* monoclinic TaHfTe₄ (#10): r²SCAN+D3(BJ) E_form -0.66 eV atom⁻¹